{"formula": "Hf₂TaC", "sg": "P3̄m1, trigonal", "xc": "DFT-r2SCAN", "density [g/cm³]": 13.62, "energy above competing phases [meV/atom]": 56, "cohesive energy [eV/atom]": 7.60, "states at Fermi level [per eV per atom]": 0.43}
{"formula": "Hf₂TeO₆", "sg": "P2₁/c, monoclinic", "xc": "r2SCAN+rVV10", "density [g/cm³]": 8.61, "energy above competing phases [meV/atom]": 25, "cohesive energy [eV/atom]": 6.60}
{"formula": "MnAu₆Zn", "sg": "Cmcm, orthorhombic", "xc": "DFT-r2SCAN", "density [g/cm³]": 16.06, "energy above competing phases [meV/atom]": 22, "cohesive energy [eV/atom]": 3.33, "states at Fermi level [per eV per atom]": 0.24}
{"formula": "Sc₃Zr₂Co₄Pd₆Al₅", "sg": "I4̄m2, tetragonal", "xc": "DFT-r2SCAN", "density [g/cm³]": 7.15, "energy above competing phases [meV/atom]": 51, "cohesive energy [eV/atom]": 4.98, "states at Fermi level [per eV per atom]": 0.42}
{"formula": "BiTi₂O₅", "sg": "P1̄, triclinic", "xc": "r2SCAN+U+rVV10", "density [g/cm³]": 6.25, "energy above competing phases [meV/atom]": 59, "states at Fermi level [per eV per atom]": 0.11}
{"formula": "SrNbWO₆", "sg": "Pnma, orthorhombic", "xc": "DFT-r2SCAN", "density [g/cm³]": 6.33, "energy above competing phases [meV/atom]": 54, "cohesive energy [eV/atom]": 6.52, "states at Fermi level [per eV per atom]": 0.12}
{"formula": "HoNiPb₅", "sg": "Pm, monoclinic", "xc": "DFT-r2SCAN", "density [g/cm³]": 11.02, "energy above competing phases [meV/atom]": 30, "states at Fermi level [per eV per atom]": 0.51}
{"formula": "MgCu₂Ag", "sg": "P3, trigonal", "xc": "DFT-r2SCAN", "density [g/cm³]": 7.24, "energy above competing phases [meV/atom]": 25, "cohesive energy [eV/atom]": 3.17, "states at Fermi level [per eV per atom]": 0.36}
{"formula": "YScHfO₅", "sg": "Cc, monoclinic", "xc": "DFT-r2SCAN", "density [g/cm³]": 6.30, "cohesive energy [eV/atom]": 7.30}
{"formula": "Au₆AlP₃", "sg": "P1̄, triclinic", "xc": "r2SCAN+rVV10", "density [g/cm³]": 11.86, "energy above competing phases [meV/atom]": 69, "cohesive energy [eV/atom]": 3.85, "states at Fermi level [per eV per atom]": 0.17}
{"formula": "La₂TiAu₄O₂", "sg": "Pnma, orthorhombic", "xc": "r2SCAN+rVV10", "density [g/cm³]": 10.89, "energy above competing phases [meV/atom]": 53, "cohesive energy [eV/atom]": 5.56, "states at Fermi level [per eV per atom]": 0.49}
{"formula": "VPt₂Al₃", "sg": "P2₁/m, monoclinic", "xc": "DFT-r2SCAN", "density [g/cm³]": 9.50, "energy above competing phases [meV/atom]": 13, "cohesive energy [eV/atom]": 5.39, "states at Fermi level [per eV per atom]": 0.20}
{"formula": "Mg₃AgSb₃", "sg": "Cm, monoclinic", "xc": "r2SCAN+rVV10", "density [g/cm³]": 5.18, "energy above competing phases [meV/atom]": 25, "cohesive energy [eV/atom]": 2.76, "states at Fermi level [per eV per atom]": 0.08}
{"formula": "Sc2V3Sb4", "sg": "Cm", "xc": "r2SCAN+rVV10", "density [g/cm³]": 6.15, "energy above competing phases [meV/atom]": 53, "cohesive energy [eV/atom]": 4.43, "states at Fermi level [per eV per atom]": 0.32}
{"formula": "Ag₂HfGeO₅", "sg": "Pna2₁, orthorhombic", "xc": "r2SCAN+rVV10", "density [g/cm³]": 7.38, "energy above competing phases [meV/atom]": 63, "cohesive energy [eV/atom]": 5.41}
{"formula": "PbHg2F6", "sg": "Immm", "xc": "DFT-r2SCAN", "density [g/cm³]": 8.81, "energy above competing phases [meV/atom]": 1, "cohesive energy [eV/atom]": 2.93}
{"formula": "FeSi₃", "sg": "Pbam, orthorhombic", "xc": "DFT-r2SCAN", "density [g/cm³]": 4.38, "energy above competing phases [meV/atom]": 85, "cohesive energy [eV/atom]": 4.80, "states at Fermi level [per eV per atom]": 0.16}
{"formula": "Mg₂WSe₄", "sg": "P2₁/m, monoclinic", "xc": "r2SCAN+rVV10", "density [g/cm³]": 6.32, "energy above competing phases [meV/atom]": 96, "cohesive energy [eV/atom]": 4.27, "states at Fermi level [per eV per atom]": 0.03}
{"formula": "In₃NbS₆", "sg": "R3̄m, rhombohedral", "xc": "r2SCAN+rVV10", "density [g/cm³]": 4.83, "energy above competing phases [meV/atom]": 131, "cohesive energy [eV/atom]": 4.11, "states at Fermi level [per eV per atom]": 0.18}
{"formula": "CaZnHf₂N₄", "sg": "R3m, rhombohedral", "xc": "DFT-r2SCAN", "density [g/cm³]": 8.55, "energy above competing phases [meV/atom]": 23, "cohesive energy [eV/atom]": 5.90}
{"formula": "V3Cr5Ag2", "sg": "P4/mmm", "xc": "DFT-r2SCAN", "density [g/cm³]": 7.23, "energy above competing phases [meV/atom]": 210, "cohesive energy [eV/atom]": 3.51, "states at Fermi level [per eV per atom]": 0.77}
{"formula": "Sr₂Ge₂Si", "sg": "P4₁2₁2, tetragonal", "xc": "DFT-r2SCAN", "density [g/cm³]": 4.15, "energy above competing phases [meV/atom]": -25, "cohesive energy [eV/atom]": 3.82, "states at Fermi level [per eV per atom]": 0.19}
{"formula": "LaZrO₂", "sg": "P3, trigonal", "xc": "DFT-r2SCAN", "density [g/cm³]": 6.51, "energy above competing phases [meV/atom]": 98, "cohesive energy [eV/atom]": 6.78, "states at Fermi level [per eV per atom]": 0.14}
{"formula": "Co₂Zn", "sg": "P3̄m1, trigonal", "xc": "r2SCAN+rVV10", "density [g/cm³]": 8.90, "cohesive energy [eV/atom]": 3.86, "states at Fermi level [per eV per atom]": 0.567}